Within LAK on r2SCAN geometries, an H atom (neighbours Zn at 1.54 Å (which has 3 O), Ga at 1.95 Å (5 O); nearest O at 2.40 and 2.52 Å) at an O vacancy holding one H (charge -1; as H on metal; the missing O was bonded to 2 Ga and 2 Zn; nearest metals Zn at 2.0 Å, Ga at 2.0 Å, Zn at 2.0 Å, Ga at 2.4 Å and Zn at 3.3 Å) in am-InGaZnO4 (remark: such values missed their lab check, which had only other elements; a learned potential made the glass; metals trap two of the electrons, and in HSE06 such forms are almost never as stable as charge +1) is found to have a C_Q(²H) of 0.099 MHz and an EFG asymmetry parameter η of 0.02.